a-In-Ga-O (cation ratio In:Ga = 1:2), H atom (neighbours Ga at 1.79 Å (which has 3 O), Ga at 2.16 Å (4 O); nearest O at 2.32 and 2.51 Å; H at 0.910 Å) at an O vacancy holding two H (charge +1; as H2; the missing O was bonded to 4 Ga; nearest metals Ga at 1.9 Å, Ga at 2.2 Å, Ga at 2.3 Å, Ga at 2.3 Å and Ga at 3.3 Å); LAK on r²SCAN geometries (remark: a learned potential made the glass; this form is never the stable one in HSE06); net s spin on the atom (in its PAW sphere): 0.030 electrons
trimethylsilylated α-cristobalite SiO<sub>2</sub>(101) with 2.4 OSiMe3 and 2.4 OH per nm², etch step (*O)Si(CH3)3 + HCl(g) → *OH + SiCl(CH3)3(g) (HCl breaking the last Si-O back bond), cell area 1.63 nm²; transition-state theory on ωB97M-V//r²SCAN+rVV10 (remark: r2SCAN+rVV10 missed its lab check on barriers); log10 of the rate of crossing the barrier in s⁻¹ (from the gas at 1 Torr, per free site, 25 °C): -21.9; log10 of the rate of crossing the barrier in s⁻¹ (from the gas at 1 Torr, per free site, 250 °C): -11.6; log10 of the rate of crossing the barrier in s⁻¹ (from the gas at 1 Torr, per free site, 600 °C): -6.1; log10 of the rate constant of crossing the barrier in s⁻¹ (from the adsorbed state, 25 °C): -18.9; log10 of the rate constant of crossing the barrier in s⁻¹ (from the adsorbed state, 250 °C): -5.7; log10 of the rate constant of crossing the barrier in s⁻¹ (from the adsorbed state, 600 °C): 1.3
NH<sub>2</sub>⁻ + YBr<sub>2</sub> fragmentation channel in DEA to gaseous YBr<sub>2</sub>(NH<sub>2</sub>); ωB97M-V//ωB97X-D3(BJ) (remark: not checked against measurements); thermochemical threshold energy at 0 K: 3.73 eV
gas-phase reaction B(iBu)3 → B(iBu)2 + iBu; a collision-limit estimate on CCSD(T)//PBE0-D3(BJ) (remark: not checked against measurements); log10 of an upper bound on the high-pressure rate constant in s⁻¹ (200 °C): -24.4; log10 of an upper bound on the high-pressure rate constant in s⁻¹ (300 °C): -16.3; log10 of an upper bound on the high-pressure rate constant in s⁻¹ (400 °C): -10.6
neutral He atom interacting with a neutral Fe atom in vacuum, lowest unrestricted SCF solution located; scalar-relativistic r²SCAN; expectation value of S² (2 Å apart): 6.02; expectation value of S² (2.2 Å apart): 6.02; expectation value of S² (2.4 Å apart): 6.02; expectation value of S² (2.6 Å apart): 6.02; expectation value of S² (2.8 Å apart): 6.02; expectation value of S² (3 Å apart): 6.02
Co(acac)2 adsorbed on Si-terminated CoSi2(111) precovered with 4.0 Si per nm², 1.49 nm² cell, acac: acetylacetonate; rev-vdW-DF2 (remark: this method missed its lab check on clean surfaces; it binds differently on the clean surface); change in adsorption energy from the clean surface (positive if weaker): -0.12 eV
bare Cu(111), reaction [C4H9S]* + MoCl5 → Cl* + [C4H9S]MoCl4 at a full inhibitor layer of butanethiol (bound by BuSH → C4H9S* + ½ H2; 6.1 per nm²), 1.48 nm² cell, gas at 10 Pa; transition-state theory on r²SCAN+rVV10 (remark: not checked against measurements; a higher saddle may lie on the way; an inhibitor lifts off the surface, over an unknown barrier; from a constrained structure, not a true saddle; includes a rearrangement of the surface; the adsorbed precursor is ionized, so this holds only at about one per cell; the separated products may be too high; the top may be a constrained point on the way into the layer; with estimated vibrations); log10 of the net rate per site in s⁻¹, ignoring competing reactions (250 °C): -10.1; log10 of the net rate per site in s⁻¹, ignoring competing reactions (400 °C): -8.0; log10 of the net rate per site in s⁻¹, ignoring competing reactions (550 °C): -6.6
non-crystalline Al<sub>2</sub>O<sub>3</sub> with 7.2 surface OH groups per square nanometer, reaction [C3H4F3S]* + MoO2Cl2 → Cl* + [C3H4F3S]MoO2Cl at a full inhibitor layer of CF3C2H4SH (bound by CF3C2H4SH + OH* → C3H4SF3* + H2O; 2.7 per nm²), supercell area of 1.11 nm²; optB88-vdW//r²SCAN+rVV10 (remark: not checked against measurements; one patch of a glass that a learned potential made; the slab has a lower form); reaction energy (from the separated reactants to the separated products): 0.12 eV
zincblende gallium arsenide (space group F-43m, cubic), Cr at the Ga position, total magnetic moment 2 μB for q = +1 and 3 μB for q = 0; HSE (remark: may be a broken-symmetry spin state; such energies were too low in their lab check); vertical emission energy if radiative (electron capture at charge +1): 1.14 eV; vertical photoionization energy (hole release from charge +1): 0.21 eV
Si(nPr)Cl3 adsorbed on Si(100)-(2×1), with one OH and one H on each dimer, and every OH on the same side of the row, coverage 0.85 per nm², intact; ωB97M-V//r²SCAN+rVV10 (remark: not checked against measurements); adsorption energy (negative if bound): -0.56 eV
SiH2OC(CH3)(CHC(CH3)(O)) adsorbed on Ru/Si-terminated CsCl-type RuSi(110); rev-vdW-DF2; net Bader charge on the adsorbate: -0.75 e; work function change on adsorption (one adsorbate per 0.97 nm²): -0.74 eV; highest harmonic wavenumber of the adsorbate: 3050 cm-1
HfO2/SiO2 on Si(001) (model 2), O atom (bonded to 2 Si at 1.63 Å with an angle of 151°; 0.2 Å into the Si from the Si/SiO2 interface at the channel's lower face) in a stack; PBEsol ΔSCF on HSE06 geometries (remark: atoms' shifts narrowly missed their lab check; one small model of the interface; includes this model's interface dipole); core-level O 1s binding-energy shift (relative to the mean line inside the amorphous SiO2 on the channel's upper face): -1.34 eV; initial-state part of the O 1s shift (relative to the mean line inside the amorphous SiO2 on the channel's upper face): -0.38 eV; final-state (screening) part of the O 1s shift (relative to the mean line inside the amorphous SiO2 on the channel's upper face): -0.96 eV
amorphous InGaZnO4 of low density (4.75 g/cm³), Ga atom (neighbours O at 1.82, 1.83 and 1.89 Å; H at 1.59 Å; nearest metal In at 3.19 Å; 1.59 Å from the defect) at an O vacancy holding one H (charge +1; as H on metal; the missing O was bonded to 2 In and 1 Ga; nearest metals Ga at 1.8 Å, In at 2.3 Å, In at 2.4 Å, Ga at 3.3 Å and Zn at 3.4 Å); LAK on r²SCAN geometries (remark: such values missed their lab check; a learned potential made the glass); quadrupole coupling C_Q of ⁷¹Ga: 12.2 MHz; field-gradient asymmetry η: 0.30
dissociation of adsorbed AlBr into adsorbed Al and Br on Mo(321); rev-vdW-DF2 (remark: this method missed its lab check); activation barrier from the adsorbed reactant: 0.06 eV; energy of the transition state relative to the gas-phase reactant: -3.73 eV
2-atom Cu cluster on hydroxylated monoclinic HfO2(-111), with 2.3 terminal OH and 2.3 bridging OH per nm², most stable structure located, not reacted with the substrate; HSE06+D3(BJ)//r²SCAN+rVV10 (remark: the same calculation in r2SCAN+rVV10 missed its lab check); binding energy per atom against isolated adatoms (positive if bound): 1.01 eV; energy to detach one atom as an isolated adatom: 2.03 eV; binding energy per atom against free atoms (positive if bound): 2.10 eV
silicon-alloyed rutile TiO<sub>2</sub> containing 1 Si in place of Ti per 8 formula units, (101) film coherently strained to RuO<sub>2</sub>, space group P-1, ideal rutile axes, single domain, T = 0 K, constant strain; r²SCAN+rVV10 with PBEsol's Born charges and ε∞ (remark: this method missed its lab check; undoped rutile TiO2 comes out much too soft); mean static permittivity: 95.5; static permittivity normal to the film: 108; static permittivity along a: 91.2; static permittivity along b: 78.4; static permittivity along c: 117